At the DFT-HSE06 level, interstitial C in 3C-SiC (F-43m) (in its lowest form at each charge) (remark: the spin is unsure; not checked against measurements) shows a relaxation volume (charge 0) of 13.0 Å³, a slope of the formation energy with tensile biaxial strain in the (001) plane (charge 0, minimum over orientations) of -329 meV/%, a slope of the formation energy with tensile biaxial strain in the (001) plane (charge 0, maximum over orientations) of -94 meV/%, a slope of the formation energy with tensile strain under uniaxial stress along [110] (charge 0, minimum over orientations) of -174 meV/% and a slope of the formation energy with tensile strain under uniaxial stress along [110] (charge 0, maximum over orientations) of -50 meV/%. At the DFT-r2SCAN level, the (v_{O} + Mg_{Hf}) complex in orthorhombic HfO2 (No. 29) (lowest-energy structure taken separately for each charge) (remark: not checked against measurements) shows a relaxation volume (charge -1, Fermi level at the valence band top) of 0.4 Å³ and a relaxation volume (charge -1, Fermi level at the conduction band bottom) of -1.4 Å³. According to DFT-r2SCAN, Na on Al's site in α-Al2O3 (R-3c) (in its lowest form at each charge) (remark: not checked against measurements) has a relaxation volume (charge 0) of 8.8 Å³. According to DFT-HSE06, the (C_{i} + Al_{Si}) complex in diamond cubic Si (lowest-energy structure taken separately for each charge) has a relaxation volume (charge 0) of 11.4 Å³, a slope of the formation energy with tensile biaxial strain in the (001) plane (charge 0, minimum over orientations) of -161 meV/%, a slope of the formation energy with tensile biaxial strain in the (001) plane (charge 0, maximum over orientations) of 59 meV/%, a slope of the formation energy with tensile strain under uniaxial stress along [110] (charge 0, minimum over orientations) of -75 meV/% and a slope of the formation energy with tensile strain under uniaxial stress along [110] (charge 0, maximum over orientations) of 102 meV/%. According to DFT-HSE06, the (H_{i} + v_{Ga}) complex in hexagonal GaN (lowest-energy structure taken separately for each charge) (remark: not checked against measurements) has a relaxation volume (charge -1, Fermi level at the valence band top) of 2.4 Å³, a relaxation volume (charge -1, Fermi level at the conduction band bottom) of -3.7 Å³, a slope of the formation energy with tensile biaxial strain in the (001) plane (charge -1, Fermi level at the valence band top) of -10 meV/%, a slope of the formation energy with tensile strain under uniaxial stress along [100] (charge -1, Fermi level at the valence band top, minimum over orientations) of -6 meV/% and a slope of the formation energy with tensile strain under uniaxial stress along [100] (charge -1, Fermi level at the valence band top, maximum over orientations) of 2 meV/%. According to DFT-r2SCAN, the (O_{i} + Cl_{O}) complex in m-ZrO2 (lowest-energy structure taken separately for each charge) (remark: not checked against measurements) has a relaxation volume (charge +1, Fermi level at the valence band top) of 4.6 Å³, a relaxation volume (charge +1, Fermi level at the conduction band bottom) of 4.7 Å³, a slope of the formation energy with tensile biaxial strain in the (001) plane (charge +1, Fermi level at the valence band top) of -229 meV/% and a slope of the formation energy with tensile strain under uniaxial stress along [100] (charge +1, Fermi level at the valence band top) of 19 meV/%. At the DFT-HSE06 level, Sn on Al's site next to a vacancy of Al in wurtzite AlN (P63mc) (in the lowest form on its migration path) (remark: a rival form or path lies close; not checked against measurements) shows a relaxation volume (charge -2, Fermi level at the valence band top) of 12.2 Å³ and a relaxation volume (charge -2, Fermi level at the conduction band bottom) of -1.8 Å³. According to DD-r²SCAN, Al on Ga's site next to interstitial F in InGaZnO4 (P2/m) (with its cations ordered, in its lowest form at each charge) (remark: not checked against measurements) has a relaxation volume (charge -1, Fermi level at the valence band top) of 3.3 Å³, a relaxation volume (charge -1, Fermi level at the conduction band bottom) of -0.4 Å³, a slope of the formation energy with tensile biaxial strain in the (001) plane (charge -1, Fermi level at the valence band top) of -215 meV/% and a slope of the formation energy with tensile strain under uniaxial stress along [100] (charge -1, Fermi level at the valence band top) of -34 meV/%. At the DFT-r2SCAN level, the (H_{i} + H_{i}) complex in cubic diamond (C) (lowest-energy structure taken separately for each charge) shows a relaxation volume (charge 0) of 7.7 Å³, a slope of the formation energy with tensile biaxial strain in the (001) plane (charge 0) of -390 meV/%, a slope of the formation energy with tensile strain under uniaxial stress along [110] (charge 0, minimum over orientations) of -280 meV/% and a slope of the formation energy with tensile strain under uniaxial stress along [110] (charge 0, maximum over orientations) of -104 meV/%.